Computed values

GaMn2Na5F12 (P-1) | r2SCAN+U | volume: 12 Å³ per atom